Computed values

crystal & symmetry & case & method & remark & result \\
\hline
Pb7S2Se2Te3 & P-1 & (100) surface, 8.9 Å film & HISS+SOC & - & computed smallest direct gap 0.605 eV \\
barium hexafluorozirconate (BaZrF$_6$) & Cmme & (110)-oriented surface, film thickness 9.5 Å & HSE03 & - & computed smallest direct gap 8.283 eV \\
AcOH & F-43m & (110)-oriented surface, film thickness 6.2 Å & HSE06 & - & computed smallest direct gap 4.146 eV \\
Pd$_3$V$_2$S$_8$ & P-3m1 & 2D form, 1-layer & rVV10 & - & computed smallest direct gap 1.728 eV \\
AuBiO2 & - & (001) film, about 12 Å thick (on the ordered crystal's own axes) & HISS & - & computed smallest direct gap 3.012 eV \\
CuIrS$_2$ & C2/m & (100)-oriented surface, film thickness 11.7 Å & HSE06 & - & computed smallest direct gap 1.516 eV \\
CaAg$_2$GeS$_4$ & I222 & - & PBEsol & doubtful: the gap is so narrow that the bands may be crossed or inverted & computed smallest direct gap 0.255 eV \\
Na$_2$H$_6$PtO$_6$ & P-3 & - & TASK & - & computed smallest direct gap 3.452 eV \\
ordered Mg$_{0.4}$Cd$_{0.6}$Se$_{0.6}$Te$_{0.4}$ & R3m & - & HISS & - & computed smallest direct gap 1.547 eV; hole mass (harmonic mean over directions) 0.370 m_e \\
ordered Hg$_{0.5}$Zn$_{0.5}$S$_{0.5}$Se$_{0.5}$ & Pm & (010)-oriented surface, film thickness 18.1 Å & LDA & - & computed smallest direct gap 0.666 eV \\
KGeF$_3$ & P2$_1$/m & (100)-oriented surface, film thickness 13.5 Å & sX-LDA & - & computed smallest direct gap 4.447 eV \\
ordered Hg$_{0.75}$Zn$_{0.25}$S & - & film, in (010) orientation,, thickness ≈ 8 Å, indices referred to the ordered cell & LDA & - & computed smallest direct gap 0.989 eV \\
MgLaNO & Pca21 & (100) surface, 8.5 Å film & HSE06 & - & computed smallest direct gap 2.598 eV \\
PoSbBr & P3m1 & 2D form, 2L & r²SCAN+D3(BJ) & - & computed smallest direct gap 0.579 eV \\
GeSbTe & Pnna & 2D form, 2L & TASK & - & computed smallest direct gap 1.768 eV \\
Cs$_2$PtHgBr$_6$ & I4/mmm & (100)-oriented surface, film thickness 11.7 Å & PBEsol & - & computed smallest direct gap 0.909 eV \\
LaAgOSe & P4/nmm & (100)-oriented surface, film thickness 10.2 Å & PBEsol & - & computed smallest direct gap 0.862 eV \\
ordered In$_{0.25}$Ga$_{0.25}$Al$_{0.5}$N & C2/m & (010)-oriented surface, film thickness 6.0 Å & HISS & - & computed smallest direct gap 1.153 eV \\
ordered In$_{0.6}$Al$_{0.4}$P$_{0.8}$As$_{0.2}$ & Imm2 & (100)-oriented surface, film thickness 8.1 Å & HSE06 & - & computed smallest direct gap 2.260 eV \\
PbCd$_2$SeTe$_2$ & Cm & (010)-oriented surface, film thickness 9.0 Å & LDA & - & computed smallest direct gap 1.400 eV \\
ordered In$_{0.75}$Ga$_{0.25}$P$_{0.25}$Sb$_{0.75}$ & R3m & (11-20)-oriented surface, film thickness 8.8 Å & HSE06 & - & computed smallest direct gap 1.426 eV \\
TiSnPt$_2$Se$_8$ & Cm & 2D form, 3L & r²SCAN & - & computed smallest direct gap 0.679 eV \\
Tl$_4$InBr$_5$ & I4/m & (100)-oriented surface, film thickness 20.7 Å & HSE06 & - & computed smallest direct gap 2.829 eV \\
KLi2As & Pmmn & (010) surface, 9.9 Å film & PBEsol & - & computed smallest direct gap 0.863 eV \\